Calculated properties

Compound; Space group; Method; Result
tetragonal Ca2Ag3InGe4 (calcium silver indium germanide); P-4m2, tetragonal; r2SCAN; "Ag–Ge nearest-neighbor distance 2.51 Å; In–Ge nearest-neighbor distance 2.74 Å; Ca–Ag nearest-neighbor distance 3.26 Å"
tetragonal Pt9ZnAl2 intermetallic; P4/mmm, tetragonal; r2SCAN; bulk modulus B 243 GPa